Computed values

## C5HfNb2Si2 [P3m1]
LDA results
mean density of states in a window of roughly ±0.2 eV centred on E_F: 0.377 states/eV per atom

## Co4Ir3Rh [P4mm]
LDA results
V/N: 11.9 Å³/atom

## AuAg4CuSn4 [Pm], at 2 GPa
PET-OMat-S (machine-learned potential) results
V/N: 21.4 Å³/atom

## CaSnO3 [R-3]
M08-SO results
E_onset (α = 10 μm⁻¹): 7.838 eV
reflectivity at 589 nm: 6.752 %
RI at 589 nm: 1.702
extinction coefficient at 589 nm: 0.000
RI at 193 nm: 1.876
extinction coefficient at 193 nm: 0.000

## Fe2MnPt [Fm-3m]
MS-PBEl results
mean density of states in a window of roughly ±0.2 eV centred on E_F: 0.757 states/eV per atom
average v_F: 3.238 10⁵ m/s
spin polarization near E_F: -57.80 %
max. atomic spin moment m_s: 3.233 μ_B

## S [C2221]
DD-RSH-CAM results
calculated E_g (direct): 3.149 eV

## PtRh2Sc3 [P4/mmm], (001)-plane biaxial strain: -1%
PET-OMAD-S (machine-learned potential) results
E_strained − E_unstrained: 0.879 meV per atom
average in-plane stress (tensile positive): -0.885 GPa

## AlIrO4 [Pmmm], Pmmm-type order, 50% pairs of dissimilar atoms
HSE06 results
remark: doubtful
total magnetic moment per atom: 0.03 μB per atom